1. FeF$_2$(101) (P4$_2$/mnm) grown on BaSiO$_3$(001) (P2$_1$2$_1$2$_1$): r2SCAN+rVV10 with HSE06 band edges valence band offset (FeF$_2$ relative to BaSiO$_3$) 2.68 eV, conduction band offset (FeF$_2$ relative to BaSiO$_3$) -0.0727 eV
2. PbTe(111) (Fm-3m) grown on RuP$_2$(010) (Pnnm): r2SCAN+rVV10 with HSE06 band edges valence band offset (PbTe relative to RuP$_2$) 0.855 eV, conduction band offset (PbTe relative to RuP$_2$) 0.194 eV
3. Ag$_2$SiS$_3$(10-1) (P2$_1$/c) grown on ZnO(0001)A (P6$_3$mc): r2SCAN+rVV10 with HSE06 band edges valence band offset (Ag$_2$SiS$_3$ relative to ZnO) 1.71 eV, conduction band offset (Ag$_2$SiS$_3$ relative to ZnO) 1.70 eV
4. LaScO$_3$(100) (Pnma) grown on Ge(110) (Fd-3m): r2SCAN+rVV10 with HSE06 band edges valence band offset (LaScO$_3$ relative to Ge) -3.93 eV, conduction band offset (LaScO$_3$ relative to Ge) 1.24 eV
5. Mg$_2$Si(110) (Fm-3m) grown on HoAuSn(110) (F-43m): r2SCAN+rVV10 with HSE06 band edges (remark: 4f levels left out) valence band offset (Mg$_2$Si relative to HoAuSn) -0.872 eV, conduction band offset (Mg$_2$Si relative to HoAuSn) -0.375 eV
6. BaTiO$_3$(11-20) (R3m) grown on SrNb$_2$O$_6$(010) (P2$_1$/c): r2SCAN+rVV10 with HSE06 band edges valence band offset (BaTiO$_3$ relative to SrNb$_2$O$_6$) 0.429 eV, conduction band offset (BaTiO$_3$ relative to SrNb$_2$O$_6$) -0.415 eV
7. CdZnTe$_2$(100) (P-4m2) [zincblende (110)] grown on MgB$_7$(011) (Imma): r2SCAN+rVV10 with HSE06 band edges valence band offset (CdZnTe$_2$ relative to MgB$_7$) -0.201 eV, conduction band offset (CdZnTe$_2$ relative to MgB$_7$) -0.824 eV
8. I4/mmm Ca4Bi2O(001) on P-6m2 InSe(0001): r2SCAN+rVV10 with HSE06 band edges valence band offset (Ca$_4$Bi$_2$O relative to InSe) 1.50 eV, conduction band offset (Ca$_4$Bi$_2$O relative to InSe) 1.32 eV